- SiMe3Cl adsorbed on TiN(111), with a full layer of F in the places of the next N, coverage 1.08 per nm², intact: r2SCAN+rVV10 (remark: an idealized termination; at best metastable, as a reacted form is lower in r2SCAN+rVV10) net Bader charge on the adsorbate 0.02 e, work function change on adsorption -0.34 eV
- otherwise H-saturated 3C-SiC(001)-2×1 slab, reaction CH3* → CH3(g) (desorption of a radical) at a surface Si atom, a neighbouring Si bears H, 1.52 nm² cell: r2SCAN+rVV10 (remark: not checked against measurements) desorption energy 3.41 eV
- corundum (aluminum oxide), silicon on the aluminum site complexed with zirconium on the aluminum site, charge -2, atom: Zr with 6 O at 1.99 to 2.25 Å, part of the defect: HSE06 ΔSCF on r2SCAN geometries (remark: such values missed their lab check, which had only other elements; less sure, as charge may have moved towards the hole) core-level Zr 3d binding-energy shift (relative to Zr on Al's site at charge +1) -3.44 eV
- hafnium nitride in #225, free-standing [110] nanowire (d = 1.28 nm), 36 atoms per repeat, as Hf18N18, in a competing spin state with moments of up to 0.26 μB that sum to 0.33 μB: RPBE on rescaled r2SCAN geometries (remark: not checked against measurements; another spin state competes) ballistic conductance per cross-sectional area (300 K, current along the wire) 0.406 ×10¹⁵ S/m²
- SiH(CH3)3(ads) → Si(CH3)3(ads) + H(ads) on Me-amd-precovered (3.1 nm⁻²) Ru(0001), 1.59 nm² cell, Me-amd: N,N'-dimethylacetamidinate: optB88-vdW//rev-vdW-DF2 (remark: the same calculation in rev-vdW-DF2 missed its lab check on clean surfaces' barriers; the barrier may be too high, as the path starts above the reactants' lowest state) activation barrier from the adsorbed reactant 1.22 eV, energy of the transition state relative to the gas-phase reactant 0.67 eV
- Pt on Ni's site in amorphous Ni55W45, mean over sites: r2SCAN (remark: not checked against measurements; a learned potential made the glass) substitution energy (against bulk Pt and bulk Ni) -0.20 eV
- ZrSSe (Se-Zr-S from the bottom) on GaSe bilayer in AbbA CaB stacking, sites lettered from the bottom, anions in capitals, strained to a common lattice: optB86b-vdW (remark: not checked against measurements) valence band maximum relative to the vacuum above -5.814 eV, conduction band minimum relative to the vacuum above -5.266 eV
- PtAl2 in Fm-3m, free-standing 0.56 nm diameter [110] nanowire, 6 atoms per repeat, as Al4Pt2, 300 K, current along the wire: PBEsol on rescaled r2SCAN geometries (remark: not checked against measurements; partly reconstructed from the ideal cut; very sensitive to the Fermi level) ballistic conductance (Fermi level shifted by -0.2 eV) 1.56 G₀, ballistic conductance (Fermi level shifted by -0.1 eV) 1.60 G₀, ballistic conductance (Fermi level shifted by +0.1 eV) 3.49 G₀, ballistic conductance (Fermi level shifted by +0.2 eV) 2.74 G₀
- wurtzite aluminum nitride in #186, hafnium on the aluminum site complexed with yttrium on the aluminum site, charge 0, spin 1/2, about C1 symmetry, nucleus: Y with 5 N at 2.16 to 2.99 Å, part of the defect, 3.1 Å from the atom with the most spin: r2SCAN on HSE06 geometries (remark: hardly checked against measurements for such a metal; the isotropic part lacks core polarization) isotropic ⁸⁹Y hyperfine coupling a -21.5 MHz, axial ⁸⁹Y hyperfine coupling b (A∥ = a + 2b) -11.4 MHz
- B1 magnesium oxide, manganese on the magnesium site, charge +2, spin 3/2, about Oh symmetry, nucleus: O with 6 Mg at 2.09 to 2.12 Å, 3.62 Å from the atom with the most spin, mean of 8 alike: DD-PBE0 on HSE06 geometries isotropic ¹⁷O hyperfine coupling a -0.28 MHz, axial ¹⁷O hyperfine coupling b (A∥ = a + 2b) -0.24 MHz, quadrupole coupling eQVzz/h of ¹⁷O -0.03 MHz, net spin on the atom (in its Voronoi cell) 0.001 electrons
- amorphous In-Ga-Zn oxide (In:Ga:Zn = 2:1:3), Ga atom (bonded to 4 O; 3.50 Å from the defect) at an O vacancy holding one H (charge -1; as H on metal; the missing O was bonded to 1 Ga and 3 Zn; nearest metals Ga at 1.8 Å, Zn at 1.9 Å, Zn at 2.5 Å, Zn at 2.9 Å and Zn at 3.3 Å): r2SCAN (remark: such values missed their lab check; a learned potential made the glass; it may ionize in a larger cell; metals trap two of the electrons, and in HSE06 such forms are almost never as stable as charge +1; the sign means little, as η is near 1) quadrupole coupling C_Q of ⁷¹Ga -5.4 MHz, field-gradient asymmetry η 0.96
- gaseous Rh(acac)(C4H6), name: (acetylacetonato)(butadiene)rhodium: G0W0@ωB97X-D3(BJ)//ωB97X-D3(BJ) (remark: not checked against measurements) binding energy of occupied level 25 (counted from the highest, with levels of like energy grouped) 22.4 eV, binding energy of occupied level 26 (counted from the highest, with levels of like energy grouped) 23.1 eV, binding energy of occupied level 27 (counted from the highest, with levels of like energy grouped) 23.7 eV, binding energy of occupied level 28 (counted from the highest, with levels of like energy grouped) 24.4 eV, binding energy of occupied level 29 (counted from the highest, with levels of like energy grouped) 25.8 eV, binding energy of occupied level 30 (counted from the highest, with levels of like energy grouped) 31.1 eV
- O-adsorbed RuAl(110) (θ = 4.0 O/nm², initially adsorbate-free surface), 1.00 nm² cell: r2SCAN+rVV10 (remark: a rebuilt layer, which a real surface needn't reach; r2SCAN+rVV10's magnetism here may be an artefact; this method missed its lab check on level shifts) work function 4.69 eV, change in work function from the unmodified surface -0.14 eV
- wurtzite GaN in P63mc, P on N's site next to a vacancy of Ga, charge -3: r2SCAN (remark: such values missed their lab check) initial-state N 1s binding-energy shift from the perfect crystal (mean over 2 atoms 2.5 Å from the defect's centre) -2.56 eV, initial-state N 1s binding-energy shift from the perfect crystal (one atom 2.6 Å from the defect's centre) -2.54 eV
- a free-standing (100) film of 6 cation layers cut from cubic (Fm-3m) HfO2, with 2 H2O taken up on each face per 25 Å² cell: r2SCAN+rVV10 (remark: not checked against measurements; the film left that phase as it relaxed, and what it became depends on the search) excess energy per surface area (mean of both faces, relative to the crystal and free H2O at 0 K) -0.542 J/m², energy relative to the bulk monoclinic (P21/c) phase and free H2O at 0 K 60.0 meV per cation
- amorphous Ga-Zn-O with Ga:Zn = 1:2, O atom (bonded to 4 Zn; 3.79 Å from the defect) at an O vacancy (charge 0; the missing O was bonded to 1 Ga and 3 Zn; nearest metals Zn at 1.7 Å, Zn at 1.8 Å, Zn at 1.9 Å, Ga at 3.0 Å and Zn at 3.2 Å): r2SCAN (remark: not checked against measurements; a learned potential made the glass; includes a lasting rearrangement of the glass; with the core hole its sign may differ) initial-state O 1s binding-energy shift (relative to its element's mean in the defect-free film) -0.35 eV, initial-state O 1s binding-energy shift (relative to the same atom without the defect) -0.22 eV
- one Zr atom on free-standing monolayer 1H-MoTe2 with O in place of one Te of the upper face: rev-vdW-DF2 on r2SCAN+rVV10 geometries (remark: the same calculation in r2SCAN+rVV10 missed its lab check; at its deepest site the atom has taken the place of one Mo, which it pushed off) binding energy (at its deepest site, against the free atom, positive if bound) 6.45 eV, energy relative to an adatom on the pristine sheet (at its deepest site) -4.06 eV
- α-cristobalite SiO2(101) surface with 4.9 single silanol groups per nm², band of the O-H stretch of weakly hydrogen-bonded OH bonded to Si (the highest in wavenumber of 3 such; one mode per cell) at the reacting site after the step O-H* + HfI4 → O-HfI3* + HI, 1.6 nm² cell: HSE06-D3(BJ) (remark: such values missed their lab check in r2SCAN+rVV10; the product may have lower forms) harmonic wavenumber 3863 cm-1
- Li/Si co-substituted wurtzite GaN with cation-site fractions of 2.08% Li and 4.17% Si, stress-free, one quasi-random Ga45Si2LiN48 cell, uniform polarization reversal through the layered hexagonal structure: HSE06 on r2SCAN+rVV10 geometries (remark: not checked against measurements) switching barrier 471.7 meV per formula unit
- amorphous indium gallium zinc oxide with an atomic ratio of In:Ga:Zn = 2:3:1, In atom (bonded to 5 O; 2.85 Å from the defect) at an O vacancy holding one H (charge -1; as H on metal; the missing O was bonded to 2 In, 1 Ga and 1 Zn; nearest metals In at 1.7 Å, Zn at 2.2 Å, Ga at 2.3 Å, In at 3.1 Å and Ga at 3.4 Å): r2SCAN (remark: such values missed their lab check, which had only other elements; a learned potential made the glass; it may ionize in a larger cell; metals trap two of the electrons, and in HSE06 such forms are almost never as stable as charge +1) quadrupole coupling C_Q of ¹¹⁵In -217 MHz, field-gradient asymmetry η 0.19
- clean anatase TiO2(101) surface, N atom (bonded to 2 C and Si) of intact adsorbed SiH3(NiPr2), coverage 0.86 per nm²: r2SCAN on r2SCAN+rVV10 geometries Bader charge of N (ground state) -1.57 e, Bader charge of N (with the core hole, counting its charge) -1.34 e, adsorbate's gain of Bader electrons with the core hole (which overstates the charge transfer) 0.09
- *CH2CH(CH2)O → *CH2CH(CH)O + *H over Ir(100): RPBE//rev-vdW-DF2 (remark: not checked against measurements) reaction energy (each species adsorbed separately) 0.01 eV
- amorphous indium gallium zinc oxide with an atomic ratio of In:Ga:Zn = 3:1:2, In atom (with a share of the trapped electrons; neighbours O at 2.13, 2.21, 2.28 and 2.43 Å; H at 2.22 Å; nearest metal In at 2.73 Å; 1.96 Å from the defect) at an O vacancy holding one H (charge -1; as H on metal; the missing O was bonded to 3 In and 1 Ga; nearest metals In at 2.0 Å, Ga at 2.1 Å, In at 2.2 Å, In at 2.2 Å and Zn at 3.3 Å): LAK on r2SCAN geometries (remark: such values missed their lab check, which had only other elements; a learned potential made the glass; it may ionize in a larger cell; metals trap two of the electrons, and in HSE06 such forms are almost never as stable as charge +1) quadrupole coupling C_Q of ¹¹⁵In -364 MHz, field-gradient asymmetry η 0.38
- niobium disilicide in #180, vacancy-assisted nickel migration, on Nb's site, paired with a vacancy of Nb, rich limits set by the pure elements or spontaneous vacancies, ignoring other compounds: r2SCAN (remark: this method missed its lab check; an upper bound; diffusion in real samples may be far faster) activation energy of diffusion with equilibrium vacancies (Nb-rich) 8.30 eV, activation energy of diffusion with equilibrium vacancies (Si-rich) 6.69 eV